DFT results

r2SCAN run on cadmium beryllium oxide Cd2BeO3 [Cmc21], (100) surface, top layer BeO, then O, from the bulk band edges finished: CBM depth below vacuum = 5.61 eV
HSE06 run on gadolinium oxide GdO2 [C2/m], (110) surface, top layer O, then Gd, from the bulk band edges finished: CBM depth below vacuum = 0.07 eV
r2SCAN run on strontium calcium molybdenum oxide SrCaMo2O8 [I-4m2], (101) surface, top layer O, then MoO and 2 O, from the bulk band edges finished: CBM depth below vacuum = 5.09 eV
HSE06 run on calcium manganese nitride Ca3MnN3 [Cmcm], (111) surface, top layer Ca, then Ca and N, from the bulk band edges finished: CBM depth below vacuum = 2.17 eV
r2SCAN run on (101) BaS2O7 surface [P-1], top layer O, then O, from the bulk band edges finished: CBM depth below vacuum = 2.18 eV
HSE06 run on (110) anti-bixbyite Zn3N2 surface, top layer Zn2N, then Zn2N2, from the bulk band edges finished: CBM depth below vacuum = 3.48 eV
r2SCAN run on K2NiF4-type Ca2GeO4 [I4/mmm], (001) surface, ending in O over Ca, from the bulk band edges finished: CBM depth below vacuum = 0.59 eV
r2SCAN+rVV10 run on cadmium zinc telluride CdZnTe2 [Cm], (30-1) surface, top layer CdZnTe2, then CdZnTe2, from the bulk band edges finished: CBM depth below vacuum = 4.04 eV
HSE06 run on KF·2H2O [Pmc21], (100) surface, ending in F0.5H2O (out of FH2O) over H, from the bulk band edges finished: CBM depth below vacuum = 0.71 eV
r2SCAN+rVV10 run on aluminum chromium selenide AlCrSe3 [Cmc21], (010) surface, top layer Se, then Se and Al, from the bulk band edges finished: CBM depth below vacuum = 5.18 eV
r2SCAN run on magnesium mercury sulfide Mg3HgS4 [Pmn21], (100) surface, top layer Mg2S2, then MgHgS2, from the bulk band edges finished: CBM depth below vacuum = 3.84 eV
HSE06 run on strontium tin sulfide Sr2SnS5 [P21212], (041) surface, top layer 2 S (out of SnS5), then Sr4S3, 2 S, SnS3 (out of SnS5) and Sn, from the bulk band edges finished: CBM depth below vacuum = 4.06 eV
r2SCAN+U run on (110) alpha-CoSO4 surface, top layer O, then S and 2 O, from the bulk band edges finished: CBM depth below vacuum = 6.13 eV
HSE06 run on potassium ruthenium chloride K2RuCl6 [C2/m], (100) surface, top layer Cl, then K, from the bulk band edges finished: CBM depth below vacuum = 5.02 eV
r2SCAN run on strontium niobium vanadium oxide SrNbVO6 [P3], (11-20) surface, top layer O, then O and O, from the bulk band edges finished: CBM depth below vacuum = 4.80 eV